{"formula": "ramsdellite TiO2", "sg": "Pnma", "xc": "TASK", "onset of strong absorption (10 per μm) [eV]": 3.800, "reflectance at 589 nm [%]": 17.18, "refractive index at 589 nm": 2.416, "extinction coefficient at 589 nm": 0.000, "refractive index at 193 nm": 2.034, "extinction coefficient at 193 nm": 1.095, "expt.": "TiO2 (anatase, I41/amd): refractive index = 2.5612 (at 589.3 nm)"}
{"formula": "rhombohedral Co2NiCu(11-20) surface", "sg": "No. 160", "case": "3.7 Å film", "xc": "PBEsol", "surface energy [J/m²]": 2.6}